| Crystal | Symmetry | Method | Remark | Magnetic moment [μB per atom] |
|---|---|---|---|---|
| PtS2 | R-3m | r2SCAN+rVV10 | - | 0.00 |
| lithium antimonate | Pnna, No. 52 | r2SCAN | - | 0.00 |
| Mg2HgF6 | P42/mnm, No. 136 | r2SCAN | - | 0.00 |
| K2TeOF4 | Cmcm, No. 63 | r2SCAN+rVV10 | - | 0.00 |
| AgMgF3 | Pnma, No. 62 | r2SCAN+rVV10 | - | 0.00 |
| CuCdGaS3 | Cc, No. 9 | r2SCAN+rVV10 | - | 0.00 |
| Ba2SeO5 | I4mm, No. 107 | HSE06+D3 | - | 0.00 |
| MnFeAs | P-62m, No. 189 | r2SCAN | the magnetic order is undecided | 0.00 |
| mercury(II) molybdate | C2/c, No. 15 | r2SCAN+rVV10 | - | 0.00 |
| Sc3Cu2Ga | P-3m1, No. 164 | r2SCAN | - | 0.00 |
| Ga2TeSe2 | I41md, No. 109 | r2SCAN | - | 0.00 |
| spinel magnesium cobaltite | - | r2SCAN+U | - | 0.00 |
| SrMg2Ga2N4 | P4/m | r2SCAN | - | 0.00 |
| Ag2FeGeS4 | Pmn21, No. 31 | r2SCAN | - | 0.00 |
| Sr2Al2O5 | Pbca, No. 61 | r2SCAN | - | 0.00 |
| UOsGa3 | Pm-3m, No. 221 | r2SCAN | - | 0.13 |
| Ca2Ti3O8 | C2/m, No. 12 | r2SCAN+U+rVV10 | - | 0.00 |
| Mg2HgS3 | Cmc21, No. 36 | r2SCAN+rVV10 | - | 0.00 |
| Cs2SbBr5 | Pnma, No. 62 | r2SCAN+rVV10 | - | 0.00 |
| CsTl4Sb2 | Cmmm, No. 65 | r2SCAN+rVV10 | - | 0.00 |
| Nb5Si4 | P41212, No. 92 | r2SCAN | - | 0.00 |
| Zn3BeTe4 | I-42m | r2SCAN0 | - | 0.00 |
| Ni2Ru | C2/m, No. 12 | r2SCAN | - | 0.43 |
| wurtzite BeSe | P63mc | r2SCAN | - | 0.00 |